Calculated properties

tetragonal LaPtIn5 [P4/mmm] | r²SCAN | unscreened plasma energy of free electrons: 5.28 eV | least unscreened plasma energy over polarisations: 4.40 eV | lowest plasmon: 11.95 eV | plasmonic quality −ε1/ε2 at 633 nm: 0.36 | sunlight absorbed by an opaque piece: 36 % | daylight through a 10 nm film: 21 %
hexagonal Sr4Zn2GaSi5 [P-6m2] | r²SCAN | unscreened plasma energy of free electrons: 3.88 eV | least unscreened plasma energy over polarisations: 0.32 eV | lowest plasmon: 12.59 eV | sunlight absorbed by an opaque piece: 55 % | daylight through a 10 nm film: 43 % | width of hyperbolic range: 0.63 eV
orthorhombic YMo2SiC [Cmcm] | r²SCAN | unscreened plasma energy of free electrons: 3.23 eV | least unscreened plasma energy over polarisations: 1.84 eV | lowest plasmon: 17.60 eV | sunlight absorbed by an opaque piece: 44 % | daylight through a 10 nm film: 26 % | width of hyperbolic range: 0.05 eV
tetragonal SrCu2Ge2 [I4/mmm] | r²SCAN | unscreened plasma energy of free electrons: 5.83 eV | least unscreened plasma energy over polarisations: 5.34 eV | lowest plasmon: 13.86 eV | sunlight absorbed by an opaque piece: 44 % | daylight through a 10 nm film: 39 % | width of hyperbolic range: 0.00 eV
monoclinic SrLa5Se6 [C2/m] | r²SCAN+rVV10 | unscreened plasma energy of free electrons: 4.04 eV | least unscreened plasma energy over polarisations: 3.83 eV | lowest plasmon: 11.37 eV | sunlight absorbed by an opaque piece: 48 % | daylight through a 10 nm film: 70 % | width of hyperbolic range: 0.00 eV
tetragonal V4ReRu [P4/mmm] | r²SCAN | unscreened plasma energy of free electrons: 5.39 eV | least unscreened plasma energy over polarisations: 4.81 eV | lowest plasmon: 12.11 eV | sunlight absorbed by an opaque piece: 38 % | daylight through a 10 nm film: 12 % | width of hyperbolic range: 0.00 eV
hexagonal Nb4SnB2As [P-6m2] | r²SCAN | unscreened plasma energy of free electrons: 3.44 eV | least unscreened plasma energy over polarisations: 3.36 eV | lowest plasmon: 19.82 eV | sunlight absorbed by an opaque piece: 48 % | daylight through a 10 nm film: 25 % | width of hyperbolic range: 0.00 eV
tetragonal HfCo2Si2 [I4/mmm] | r²SCAN | unscreened plasma energy of free electrons: 4.52 eV | least unscreened plasma energy over polarisations: 3.77 eV | lowest plasmon: 20.20 eV | sunlight absorbed by an opaque piece: 45 % | daylight through a 10 nm film: 30 % | width of hyperbolic range: 0.00 eV